Calculated properties

Within DFT (r2SCAN), L21 DyCu2In is found to have a stiffness coefficient c11 of 144 GPa, a stiffness coefficient c12 of 73.3 GPa and a stiffness coefficient c44 of 52.7 GPa.
Ga2GeS (space group I-42d, No. 122) was studied in DFT (r2SCAN), where its stiffness coefficient c11 equals 97.5 GPa, its stiffness coefficient c12 equals 51.1 GPa, its stiffness coefficient c13 equals 45.3 GPa, its stiffness coefficient c33 equals 103 GPa, its stiffness coefficient c44 equals 48.6 GPa and its stiffness coefficient c66 equals 53.4 GPa.
Sn5TeS4 (space group C2/m) was studied in r²SCAN+rVV10, where its stiffness coefficient c11 equals 77.9 GPa, its stiffness coefficient c12 equals 46.8 GPa, its stiffness coefficient c13 equals 29.4 GPa, its stiffness coefficient c22 equals 94.4 GPa, its stiffness coefficient c23 equals 23.0 GPa and its stiffness coefficient c33 equals 80.3 GPa.
K2Sc2TeS6 (space group C2/m, No. 12) was studied in r²SCAN+rVV10, where its stiffness coefficient c46 equals 8.4 GPa.
Within DFT (r2SCAN), Cu(SeO2)2(AsF6)2 (space group C2, No. 5) is found to have a stiffness coefficient c46 of 1.2 GPa.
Sc3VC3 (space group Cmcm) was studied in DFT (r2SCAN), where its stiffness coefficient c11 equals 272 GPa, its stiffness coefficient c12 equals 125 GPa, its stiffness coefficient c13 equals 78.2 GPa, its stiffness coefficient c22 equals 185 GPa, its stiffness coefficient c23 equals 63.5 GPa and its stiffness coefficient c33 equals 304 GPa.
Within DFT (r2SCAN), LaRhGe (space group P21/c, No. 14) is found to have a stiffness coefficient c44 of 31.9 GPa, a stiffness coefficient c55 of 18.1 GPa, a stiffness coefficient c66 of 35.2 GPa, a stiffness coefficient c15 of -11.1 GPa, a stiffness coefficient c25 of 9.5 GPa and a stiffness coefficient c35 of 6.2 GPa.
ZnMnAl4Se8 (space group C2, No. 5) was studied in DFT (r2SCAN), where its stiffness coefficient c11 equals 75.8 GPa, its stiffness coefficient c12 equals 34.1 GPa, its stiffness coefficient c13 equals 12.9 GPa, its stiffness coefficient c22 equals 64.7 GPa, its stiffness coefficient c23 equals 34.1 GPa and its stiffness coefficient c33 equals 75.9 GPa.
Mn2TaSe6 (space group C2/m, No. 12) was studied in r²SCAN+rVV10, where its stiffness coefficient c46 equals 7.8 GPa.
SrCaCuGe3 (space group Fmmm) was studied in DFT (r2SCAN), where its stiffness coefficient c11 equals 163 GPa, its stiffness coefficient c12 equals 17.5 GPa, its stiffness coefficient c13 equals 43.2 GPa, its stiffness coefficient c22 equals 97.3 GPa, its stiffness coefficient c23 equals 16.4 GPa and its stiffness coefficient c33 equals 159 GPa.
Within DFT (r2SCAN), Zr3B4 (space group Immm, No. 71) is found to have a stiffness coefficient c11 of 467 GPa, a stiffness coefficient c12 of 82.1 GPa, a stiffness coefficient c13 of 76.5 GPa, a stiffness coefficient c22 of 382 GPa, a stiffness coefficient c23 of 117 GPa and a stiffness coefficient c33 of 371 GPa.
Co3Ga2 (space group P4/mmm, No. 123) was studied in DFT (r2SCAN), where its stiffness coefficient c11 equals 234 GPa, its stiffness coefficient c12 equals 139 GPa, its stiffness coefficient c13 equals 168 GPa, its stiffness coefficient c33 equals 218 GPa, its stiffness coefficient c44 equals 120 GPa and its stiffness coefficient c66 equals 133 GPa.
LuAlSi (space group Cmcm, No. 63) was studied in DFT (r2SCAN), where its stiffness coefficient c11 equals 204 GPa, its stiffness coefficient c12 equals 67.7 GPa, its stiffness coefficient c13 equals 41.8 GPa, its stiffness coefficient c22 equals 175 GPa, its stiffness coefficient c23 equals 39.0 GPa and its stiffness coefficient c33 equals 221 GPa.
Within DFT (r2SCAN), Ca4Sb6O19 (space group I23, No. 197) is found to have a stiffness coefficient c11 of 236 GPa, a stiffness coefficient c12 of 48.3 GPa and a stiffness coefficient c44 of 30.9 GPa.
Within r²SCAN+U, La2MoO5 (space group P4/m, No. 83) is found to have a stiffness coefficient c16 of 12.2 GPa.
C8H16N2O12Se2V2 (space group P-1, No. 2) was studied in r²SCAN+rVV10, where its stiffness coefficient c44 equals 7.3 GPa, its stiffness coefficient c55 equals 13.1 GPa, its stiffness coefficient c66 equals 11.4 GPa, its stiffness coefficient c14 equals 5.8 GPa, its stiffness coefficient c15 equals -6.3 GPa and its stiffness coefficient c16 equals -7.9 GPa.